Compound & Symmetry & System & Method & Remark & Result \\
\hline
Al$_3$Hf & I4/mmm, #139 & free-standing 2.96 nm thick (101) film, D0₂₂ phase, N = 33 layers, Al-terminated both sides, cut at 0.90 Å above the next Al layer & r2SCAN & partly reconstructed from the ideal cut & optimized spacing between layers 1 and 2, counted from the top surface 0.809 Å; optimized spacing between layers 2 and 3, counted from the top surface 0.723 Å; optimized spacing between layers 3 and 4, counted from the top surface 1.058 Å \\
cubic Y2O3 & Ia-3 & N on O's site next to a vacancy of Y, charge +1, spin 1/2, on the Y site with 6 O at a mean 2.28 Å, about C1 symmetry, nucleus: O with 4 Y at 2.23 to 2.33 Å, 3.14 Å from the atom with the most spin & PBEsol on HSE06 geometries & - & isotropic hyperfine interaction with the oxygen-17 nucleus -1.96 MHz; axial component of the ¹⁷O hyperfine tensor, (A∥ − A$_{iso}$)/2 -1.23 MHz; C$_Q$(¹⁷O) -0.61 MHz; spin density integrated over the atom's Voronoi cell 0.009 electrons \\
Cu on Si's site near the interface of pseudomorphic Si0.75Ge0.25 on Si(001) & - & 2.0 Å into the Si0.75Ge0.25 from interface 1, at a site bonded to 4 Si, Fermi level at the VBM of Si0.75Ge0.25, against fcc Cu and Si & HISS & one site in one model; a hybrid's energy for a metal is a doubtful reference; not checked against measurements & E$_f$ (q = +1) 3.04 eV; E$_f$ (q = 0) 3.03 eV; E$_f$ (q = -1) 3.37 eV; E$_f$ (q = -2) 4.23 eV; E$_f$ (q = -3) 5.55 eV \\
C (carbon) & Fd$\bar{3}$m, #227 & substitutional Co atom, total magnetic moment 2 μB for q = -1 and 3 μB for q = -2 & r2SCAN & - & mass-weighted lattice relaxation ΔQ between the -1 and -2 charge states 0.76 amu^½ Å; largest atomic displacement between the -1 and -2 charge states 0.09 Å \\